an O vacancy near the interface of HfO2 on Si(001), 3.8 Å into the amorphous HfO2 from interface 1, the upper (001) face of Si against HfO2, at a site bonded to 4 Hf, Fermi level at the VBM of Si, against O2 molecules by HISS (remark: one site in one model; not converged with the cell's size; a lower structure may be missing; not checked against measurements) => formation energy for a defect charge of +2 2.03 eV
w-InN, H in an interstitial position, charge +1 by HSE06 (remark: from a small supercell, whose images affect the defect strongly; rough, as an atom is too loosely held to be harmonic) => H self-force constant along the softest principal axis 2.6 eV/Å², H self-force constant in the principal direction of intermediate stiffness 2.6 eV/Å², on-site IFC of H (stiffest axis) 37.4 eV/Å²
fully oxygen-covered TiN(111), with the O adatoms extending the N sublattice and a third of them carrying H, O atom (bonded to 3 Ti of the surface) of reacted OH (split into O (on Ti) and H2O (with OH from the slab, with no bond to the surface)), coverage 1.08 per nm² by r2SCAN on r2SCAN+rVV10 geometries (remark: an idealized termination; other products may be lower) => O Bader charge (ground state) -1.19 e, Bader charge of O with the core hole (hole charge included) -0.79 e, Bader electrons gained by the adsorbate upon core-hole creation (overestimates the charge transfer) 0.60
F/Si(100)-(2×1) (two F per dimer, one on each atom), one impact of a neutral 5 eV Cl atom, incident along the normal, on a line that passes 1.31 Å from Si 2.5 Å below the top and 0.63 Å from Si 3.9 Å below the top, slab at 0 K, depths below the host's highest atom, negative above it by r2SCAN molecular dynamics (remark: the total energy wasn't well conserved; one trajectory, not a mean) => total kinetic energy of the slab atoms after 1.3 fs 0.00 eV, total kinetic energy of the slab atoms after 13.2 fs 0.00 eV, total kinetic energy of the slab atoms after 25.3 fs 0.02 eV, total kinetic energy of the slab atoms after 37.6 fs 0.14 eV, total kinetic energy of the slab atoms after 50.1 fs 0.40 eV, total kinetic energy of the slab atoms after 62.2 fs 0.74 eV
gas-phase dissociative ionization e⁻ + HfF2(NMe2) → HfF(NMe2) + F⁺ + 2 e⁻ by r2SCAN-D4//ωB97X-D3(BJ) (remark: not checked against measurements) => 0 K thermochemical threshold energy 24.74 eV
the reaction SiF3I* → SiF2I* + F* on Si-terminated hexagonal MoSi2(10-11) by harmonic transition-state theory on RPBE//rev-vdW-DF2 (remark: a lower path, on which other bonds change too, may exist; further bonds break past the saddle; the reactant is unbound in this method, so this means little) => 200 °C forward rate constant, log10(k/s⁻¹) -3.0, 300 °C forward rate constant, log10(k/s⁻¹) -0.3, 400 °C forward rate constant, log10(k/s⁻¹) 1.5
gas-phase reaction La(OMe)3 → LaH(OMe)2 + HCHO by transition-state theory on CCSD(T)//PBE0-D3(BJ) (remark: not checked against measurements; the saddle lies below the separated products; a lower saddle may have been missed) => lg(k∞/s⁻¹) at T = 200 °C -11.0, lg(k∞/s⁻¹) at T = 300 °C -5.8, lg(k∞/s⁻¹) at T = 400 °C -2.2
amorphous Si3N4 with areal densities of 4.3 × 10¹⁴ NH2/cm² and 4.3 × 10¹⁴ NH/cm², O atom (bonded to O, and to N of the surface) of intact adsorbed O3, coverage 0.86 per nm² by HSE06 ΔSCF on r2SCAN+rVV10 geometries (remark: not checked against measurements; one small patch, and a learned potential made the glass; the surface is metastable, as it has a lower form; at best metastable, as a reacted form is lower; less sure, as electrons probably drifted into a level that the hole pulls down) => O 1s CLS vs. O-bonded O in gas-phase O3 -4.15 eV
amorphous InGaZnO4 of low density (5.53 g/cm³), O atom (bonded to 3 Ga; 2.68 Å from the defect) at an O vacancy holding one H (charge -1; as H on metal; the missing O was bonded to 1 In, 1 Ga and 2 Zn; nearest metals Ga at 1.9 Å, Zn at 2.0 Å, In at 2.2 Å, Zn at 2.7 Å and Ga at 3.5 Å) by LAK on r2SCAN geometries (remark: such values missed their lab check; a learned potential made the glass; it may ionize in a larger cell; metals trap two of the electrons, and in HSE06 such forms are almost never as stable as charge +1) => nuclear quadrupole coupling constant C_Q of ¹⁷O 4.81 MHz
c-In2O3, In-site Zr, in its lowest form at each charge by DD-r2SCAN (remark: not checked against measurements) => lowest principal value of the force dipole tensor at defect charge q = +1, Fermi level at the top of the valence band (positive when it dilates the crystal) -0.9 eV, P2 (principal elastic dipole components ordered P1 ≤ P2 ≤ P3, positive = expansive), q = +1, EF = E_VBM -0.1 eV, largest principal value of the elastic dipole tensor in charge state +1 with the Fermi level at the VBM (positive for lattice expansion) 0.4 eV
[Ti(C6H4O2)(OH)3(H2O)]⁻ anion in water, octahedral, singlet, ligand bound by 2 phenolic O; ligand, in any protonation state: catecholate by ωB97M-V/SMD//B3LYP-D4 with 12 explicit outer waters => intrinsic atomic orbital charge summed over the explicit outer waters -0.18 e
SiH3(NiPr2) adsorbed on 4H-SiC(0001), with one OH on each top Si atom, coverage 1.02 per nm², intact by RPBE-D3//r2SCAN+rVV10 (remark: not checked against measurements; an idealized termination) => binding energy to the surface (negative if bound) -0.51 eV
Mg_In + H near the interface of amorphous HfO2 on amorphous In2O3, 3.0 Å into the amorphous In2O3 from interface 1 by r2SCAN (remark: one site in one model; includes a wider rearrangement of the stack; not checked against measurements) => binding energy with respect to atomic H (positive = exothermic binding), q = +1 → +1 4.40 eV, energy released on binding a free H atom, with the Fermi level at mid-gap of amorphous In2O3 4.79 eV
the rock-salt TiN(001) / fcc Cu(111) junction, listed from the bottom up, matched at 3:5 surface cells, strained by up to 1.7%, each crystal's close-packed rows turned from the last one's by 14° by r2SCAN (remark: an idealized interface) => areal net Bader charge density of the lower TiN slab 1.0 e/nm², Q_Bader/A of the upper Cu -1.0 e/nm²
a-In–Ga–Zn–O with cation ratio In:Ga:Zn = 5:1:3, Ga atom (bonded to 4 O; 3.91 Å from the defect) at interstitial H (charge -1; as H on metal; nearest metals Zn at 1.7 Å, Zn at 1.8 Å, Zn at 1.9 Å, In at 3.3 Å and In at 3.3 Å) by HSE06 on r2SCAN geometries (remark: such values missed their lab check; a learned potential made the glass; usually not the lowest form at this charge) => ⁷¹Ga C_Q 11.9 MHz
3-atom copper nucleus on the surface of monolayer WSe2, unreacted with the surface by PBEsol (remark: the same calculation in r2SCAN+rVV10 missed its lab check) => energy of the heaped or upright form less the flat-lying form -0.35 eV
the gas-phase addition MoO2I2 + HCHO → Mo(HCOO)(OH)I2 by ωB97M-V//ωB97X-D3(BJ) (remark: not checked against measurements) => enthalpy of the singlet transition state for step 1 of 2 relative to the separated reactants at 298 K 77.1 kJ/mol
reaction Ru(dmpd)2* + O* → Ru(dmpd)* + CH3C(CH2)CHC(CH2)(CH3)O* on Ru(10-15), dmpd: 2,4-dimethylpentadienyl by optB88-vdW//rev-vdW-DF2 (remark: the same calculation in rev-vdW-DF2 missed its lab check; a much lower path may exist; only an estimate, as no saddle converged) => ETS − EIS, with the reactants adsorbed separately as the initial state 2.50 eV
gas-phase DEA reaction SnH2I + e⁻ → SnH2⁻ + I by PBE0-D3(BJ)//ωB97X-D3(BJ) (remark: not checked against measurements) => 0 K thermochemical threshold energy 0.62 eV
GeH4(ads) on clean Ir(111), coverage 0.98 per nm², reacted: split into GeH (on Ir) and 3 × H (on Ir), 3 Ge-H bonds opened by r2SCAN+rVV10 => nonlocal vdW term of the adsorption energy -0.38 eV
oxygen vacancy with 2 incorporated hydrogen atoms near the interface of amorphous HfO2 on amorphous InGaZn4O7, 1.8 Å into the amorphous InGaZn4O7 from interface 1 by r2SCAN (remark: one site in one model; one charge is only metastable; the glass itself may hold the carrier; the passivant doesn't stay bonded at the defect; its depth differs with its charge; the same calculation in HSE06 missed its lab check) => +4/+2 CTL referenced to the VBM of amorphous InGaZn4O7 1.88 eV
OH-terminated amorphous HfO2 (6.7 OH nm⁻²), reaction O-H* + Ru(cymene)(chd) → O-Ru(cymene)(chd·H)* (Ru(cymene)(chd) = (1,3-cyclohexadiene)(p-cymene)ruthenium), 1.19 nm² cell by rev-vdW-DF2//r2SCAN+rVV10 (remark: not checked against measurements; one patch of a glass that a learned potential made) => reaction energy from the separated reactants to the adsorbed products -0.76 eV
sinoite (Si2ON2), Si-site Ce by G₀W₀@r2SCAN + r2SCAN relaxation energies (remark: less sure for a partly filled d or f shell; the host's gap may be too narrow; a doubtful quasiparticle; not converged with the cell's size; not checked against measurements) => (-/0) thermodynamic transition level above the valence band edge 3.86 eV
clean RuAl(110) surface, Si atom (bonded to 3 Cl and Si; one of 2 alike) of intact adsorbed Si2Cl6, coverage 1.00 per nm² by r2SCAN on r2SCAN+rVV10 geometries (remark: at best metastable, as a reacted form is lower) => Si Bader charge (ground state) 2.11 e, Bader charge of Si with the core hole (hole charge included) 1.05 e, Bader electrons gained by the adsorbate upon core-hole creation (overestimates the charge transfer) 0.95
Hf6PtAl2 in P-62m, r2SCAN structure by r2SCAN + Boltzmann transport with a constant relaxation time (remark: this method missed its lab check on Hall coefficients for a constant mean free path; so anisotropic that a polycrystal's value can lie far from the mean) => weak-field ordinary Hall coefficient at 295 K with the magnetic field along the a axis -2.88 ×10⁻¹⁰ m³/C, 295 K low-field ordinary Hall coefficient (B along c, electrons negative, holes positive) 12.9 ×10⁻¹⁰ m³/C, directionally averaged low-field Hall coefficient R0 at T = 295 K 2.37 ×10⁻¹⁰ m³/C
the gas-phase dissociative ionization e⁻ + SnH2(OMe2) → SnH2 + Me2O⁺ + 2 e⁻ by B2GP-PLYP-D3(BJ)//ωB97X-D3(BJ) (remark: not checked against measurements) => 0 K thermochemical threshold energy 10.50 eV
gaseous AlMe3(NCMe), name: (acetonitrile)trimethylaluminium by ωB97M-V without VV10//ωB97X-D3(BJ) (remark: not checked against measurements) => static electronic polarizability (αxx + αyy + αzz)/3 14.7 Å³
gas-phase ion-pair formation e⁻ + SnH(OMe)3 → Sn(OMe)3⁺ + H⁻ + e⁻ by B2GP-PLYP-D3(BJ)//ωB97X-D3(BJ) (remark: not checked against measurements) => 0 K thermochemical threshold energy 9.91 eV
solid Hf(mmp)2(OtBu)2, molecular crystal, space group P212121, 4 formula units per primitive cell, an ordered model of a disordered crystal by rev-vdW-DF2 => average hafnium–oxygen bond length 2.120 Å, shortest nonbonded H...H distance between molecules 2.19 Å, shortest non-bonded C...H distance between molecules 2.82 Å, shortest non-bonded O...H distance between molecules 2.65 Å
BH3 + Cl → BH2 + HCl reaction with all species adsorbed on Mo(321) by harmonic transition-state theory on RPBE//rev-vdW-DF2 (remark: the barrier may be too low, as DFT didn't follow the whole path) => log₁₀(k1/s⁻¹), forward step, per site with θ = 1 for each adsorbed reactant, T = 200 °C -14.1, log₁₀(k1/s⁻¹), forward step, per site with θ = 1 for each adsorbed reactant, T = 300 °C -9.0, log₁₀(k1/s⁻¹), forward step, per site with θ = 1 for each adsorbed reactant, T = 400 °C -5.4, log10 of the backward rate constant in site⁻¹ s⁻¹ at 300 °C and unit coverages 8.2
Ni(CO)4 adsorbed on the Ni (111) facet by RPBE//rev-vdW-DF2 (remark: the same calculation in rev-vdW-DF2 missed its lab check on binding energies; some starts fell apart, so it may be short-lived) => harmonic-oscillator adsorption free energy at 10 Pa, 200 °C 0.16 eV, harmonic-oscillator adsorption free energy at 10 Pa, 300 °C 0.43 eV, harmonic-oscillator adsorption free energy at 10 Pa, 400 °C 0.69 eV
a-SiOₓ (x = 1.75, Si40O70 model), reaction Si-O + H2O → Si-OH + H-O of one molecule with one Si-O bond, at one 1.64 Å bond picked for a low transition state and for a low product, with the attacked Si bonded to 3 O and 1 Si, and the leaving O to 2 Si at an angle of 139° to the bond by r2SCAN+rVV10 (remark: this method missed its lab check on reaction energies; the glass is a bond-switching model) => free energy change of the reaction at 25 °C with every gaseous species at 1 bar -0.17 eV, free energy change of the reaction at 400 °C with every gaseous species at 1 bar 0.43 eV, free energy change of the reaction at 900 °C with every gaseous species at 1 bar 1.19 eV